First-principles data

| Compound | Symmetry | Functional | Remark | Total magnetic moment per atom [Bohr magnetons per atom] | observed |
|---|---|---|---|---|---|
| CuAu-ordered In₀.₅Ga₀.₅Sb | - | r2SCAN meta-GGA | - | 0.0 | - |
| Ag(C₄H₆N₂S)(NO₃) | P2₁/c | r²SCAN+rVV10 | - | 0.0 | - |
| LiNO₃ | R3̄c | r²SCAN+rVV10 | - | 0.0 | - |
| Na₂Zn₃SnAs₄ (sodium zinc tin arsenide) | Cm | r2SCAN meta-GGA | - | 0.0 | - |
| intermetallic Ti₇Bi | I4/mmm | r²SCAN+rVV10 | - | 0.0 | - |
| LiPbI₃ (lithium lead iodide) | R3̄ | r²SCAN+rVV10 | - | 0.0 | - |
| Sr₅CaO₆ (strontium calcium oxide) | C2/m | r2SCAN meta-GGA | - | 0.0 | - |
| ordered Ta₀.₇₅Nb₀.₂₅ | P4/mmm | r2SCAN meta-GGA | - | 0.0 | - |
| C | Immm | HSE06+D3 | - | 0.0 | - |
| K₂MnO₄ (potassium manganese oxide) | Pnma | r²SCAN+U | the magnetic order is undecided | 0.1 | - |
| Sb₈Se₃ | R3̄m | r²SCAN+D4 | - | 0.0 | - |
| intermetallic Nb₅Mo | P4/mmm | r²SCAN+rVV10 | - | 0.0 | - |
| wurtzite InSb | - | r2SCAN meta-GGA | - | 0.0 | - |
| intermetallic La₂Rh₂Au | P4/mbm | r2SCAN meta-GGA | - | 0.0 | - |
| In₂CdTe₂Se₂ | C2 | HSE06+D3 | - | 0.0 | - |
| CuAl₇Ru₈O₃₂ (copper aluminum ruthenium oxide) | P1̄ | r2SCAN meta-GGA | the magnetic order is undecided | 0.0 | - |
| MnTi₃S₈ (manganese titanium sulfide) | R3̄m | r²SCAN+rVV10 | - | 0.0 | - |
| KCu4AsS4 | P21 | r2SCAN meta-GGA | - | 0.0 | - |
| Ca₂ZnP₂O₈ | C2/m | r2SCAN meta-GGA | - | 0.0 | - |
| GdTiO3 | Pnma | r²SCAN+U | - | 1.2 | saturation moment per atom = 1.16 μB (at high field, magnetization) |
| CoOsAl2 | P4/mmm | r2SCAN meta-GGA | - | 0.0 | - |
| MoGe2 | Pnma | r2SCAN meta-GGA | - | 0.0 | - |
| monoclinic Li₂CO₃ | - | r²SCAN+rVV10 | - | 0.0 | - |
| petedunnite (ZnCaSi₂O₆) | C2/c | r2SCAN meta-GGA | - | 0.0 | - |